r2SCAN+rVV10 predicts that C6H5F (P4_32_12, #96) has a mean Bader basin volume (C) of 11.0 Å³, a mean Bader basin volume (H) of 6.4 Å³ and a mean Bader basin volume (F) of 15.6 Å³.

r²SCAN gives La3Ni3Zn (Cmcm, #63) a mean Bader basin volume (La) of 23.6 Å³, a mean Bader basin volume (Ni) of 19.2 Å³ and a mean Bader basin volume (Zn) of 18.7 Å³.

r²SCAN predicts that Mg5P8 (C2/m, #12) has a mean Bader basin volume (Mg) of 6.2 Å³ and a mean Bader basin volume (P) of 25.9 Å³.

r²SCAN gives Co2Pd9Au (P4/mmm, #123) a mean Bader basin volume (Co) of 11.0 Å³, a mean Bader basin volume (Pd) of 15.2 Å³ and a mean Bader basin volume (Au) of 17.2 Å³.